{"compound": "lithium tellurate", "space_group": "P4_122, no. 91", "method": "r2SCAN meta-GGA", "density [g/cm³]": 4.51, "energy above competing phases [meV/atom]": -51, "cohesive energy [eV/atom]": 4.08, "experiment": "density 4.48 g/cm³ (tetragonal, distorted inverse spinel, measured density)"}
{"compound": "silver zinc tin sulfide", "space_group": "C222_1, no. 20", "method": "r2SCAN meta-GGA", "density [g/cm³]": 4.55, "energy above competing phases [meV/atom]": 49, "cohesive energy [eV/atom]": 3.24, "experiment": "Ag2ZnSnS4 (pirquitasite, I-4): density 4.822 g/cm³ (calculated from X-ray cell, X-ray diffraction)"}
{"compound": "Sm2Au9Al3", "space_group": "C2/c", "system": "(11-1) surface", "method": "r2SCAN meta-GGA", "surface energy [J/m2]": 1.14}
{"compound": "Co2Be11", "space_group": "I-43m", "system": "spin-orbit: if heavy", "method": "r2SCAN meta-GGA", "resistivity at 300 K of a square wire 8 nm wide in r2SCAN, with any correction for spin-orbit coupling [μΩ cm]": 52.2}
{"compound": "Ga4Se3S(001) surface", "space_group": "P2/m, no. 10", "method": "r2SCAN+rVV10", "ionization potential [eV]": 5.89}
{"compound": "Ti2O2Te", "space_group": "I4/mmm, no. 139", "method": "r2SCAN+U", "largest atomic moment [μB]": 0.72, "magnetisation [T]": 0.00, "lead of parallel spins over the best other order [meV per magnetic atom]": -25}
{"compound": "beryllium telluride(11-20) surface", "space_group": "P6_3mc, no. 186", "method": "r2SCAN+rVV10", "surface energy [J/m2]": 0.56}
{"compound": "Li3Ti4O8", "space_group": "P-4m2, no. 115", "method": "r2SCAN meta-GGA", "density [g/cm³]": 4.10, "energy above competing phases [meV/atom]": 18, "cohesive energy [eV/atom]": 6.04, "states at Fermi level [per eV per atom]": 0.20}
{"compound": "Ir2Si3S3", "space_group": "R-3", "system": "temperature: 900, bands: hse06, carriers: holes, doping: 19", "method": "strained cells' stresses (r2SCAN+rVV10)", "longitudinal modulus, as AMSET was given it [GPa]": 278}
{"compound": "SrAg3SF", "space_group": "P4/nmm", "method": "r2SCAN meta-GGA", "volume [Å³/atom]": 18.3}
{"compound": "Co3Sn2Ge(10-11) surface", "space_group": "P6/mmm, no. 191", "method": "r2SCAN meta-GGA", "work function [eV]": 4.48}
{"compound": "Hf2ZrB4N", "space_group": "R-3m, no. 166", "method": "r2SCAN meta-GGA", "density [g/cm³]": 10.00, "energy above competing phases [meV/atom]": 45, "cohesive energy [eV/atom]": 7.26, "states at Fermi level [per eV per atom]": 0.18}
{"compound": "Li2VO2F", "space_group": "P63/mmc", "method": "r2SCAN+U", "bulk modulus [GPa]": 118}
{"compound": "ThNiCuSi2(116) surface", "space_group": "I-4m2, no. 119", "system": "non-spin-polarized", "method": "DFT (PBEsol)", "work function [eV]": 3.80}
{"compound": "BaTaN2", "space_group": "P4/nmm, no. 129", "method": "r2SCAN meta-GGA", "remark": "the magnetic order is undecided", "largest atomic moment [μB]": 0.09, "magnetisation [T]": 0.07, "size of the spin polarisation at Fermi level [%]": 35}
{"compound": "Ge3Ir2S3", "space_group": "R-3", "system": "carriers: holes", "method": "full matrix elements in PBEsol, on HSE06's bands", "hole mobility from full matrix elements [cm²/(V s)]": 1500}
{"compound": "BaGeAs2O6", "space_group": "R-3", "method": "HSE06 hybrid DFT", "formation energy [eV/atom]": -1.58}
{"compound": "CuBe2BS4", "space_group": "I-42m", "system": "(102) surface", "method": "r2SCAN+rVV10", "surface energy [J/m2]": 0.80}
{"compound": "Cu5HgSn2Te4Se4", "space_group": "P2", "system": "(10-1) surface", "method": "r2SCAN meta-GGA", "surface energy [J/m2]": 0.37}
{"compound": "YSbO4", "space_group": "P2/c, no. 13", "method": "r2SCAN meta-GGA", "magnetic moment [μB/atom]": 0.00}
{"compound": "Ti2Co2SnTe", "space_group": "I-42d, no. 122", "system": "temperature: 300", "method": "r2SCAN+rVV10", "lattice thermal conductivity along c at 300 K by the Boltzmann equation in r2SCAN [W/(m K)]": 18.62}
{"compound": "ScZr5Ni3", "space_group": "Fmmm, no. 69", "method": "r2SCAN meta-GGA", "spin polarisation of the current, negative for the minority spin [%]": 0.00, "lowest plasma frequency of any direction [eV]": 2.14, "highest plasma frequency of any direction [eV]": 2.46, "resistivity times mean free path [10⁻¹⁶ Ω m²]": 20.2, "resistivity times mean free path, along the best axis [10⁻¹⁶ Ω m²]": 16.6, "resistivity times mean free path, along the worst axis [10⁻¹⁶ Ω m²]": 22.8}
{"compound": "ScZr2B4C", "space_group": "R-3m, no. 166", "method": "r2SCAN meta-GGA", "shear modulus [GPa]": 205, "Young's modulus [GPa]": 468}
{"compound": "Tb5YN4", "space_group": "P-3m1, no. 164", "method": "r2SCAN meta-GGA", "density [g/cm³]": 8.43, "energy above competing phases [meV/atom]": 27, "states at Fermi level [per eV per atom]": 0.26}
{"compound": "CaIn4Pb5", "space_group": "Cmmm, no. 65", "method": "r2SCAN meta-GGA", "density [g/cm³]": 8.83, "energy above competing phases [meV/atom]": 40, "cohesive energy [eV/atom]": 2.71, "states at Fermi level [per eV per atom]": 0.44}
{"compound": "MnIrSn", "space_group": "Cmcm, no. 63", "method": "r2SCAN meta-GGA", "bulk modulus [GPa]": 144}
{"compound": "GeOF2", "space_group": "Pna2_1, no. 33", "method": "HSE06 hybrid DFT", "theoretical least direct gap [eV]": 6.68, "density [g/cm³]": 3.04, "energy above competing phases [meV/atom]": -2}
{"compound": "LiGdTi2O6", "space_group": "Cmc2_1, no. 36", "method": "r2SCAN meta-GGA", "largest atomic moment [μB]": 6.87, "magnetisation [T]": 0.00, "lead of parallel spins over the best other order [meV per magnetic atom]": -1}
{"compound": "Be4Ti5B8O26", "space_group": "I-4, no. 82", "method": "r2SCAN+U", "shear modulus [GPa]": 132, "Young's modulus [GPa]": 333}
{"compound": "zinc arsenide", "space_group": "Cmcm, no. 63", "method": "r2SCANh", "magnetic moment [μB/atom]": 0.00}
{"compound": "NaBiSe2", "space_group": "Fd-3m", "method": "HSE06 hybrid DFT", "theoretical least direct gap [eV]": 2.18}
{"compound": "tetradymite-type Bi2Te2Se", "space_group": "R-3m", "method": "rev-vdW-DF2", "formation energy [eV/atom]": -0.29, "experiment": "formation enthalpy -112 kJ/mol"}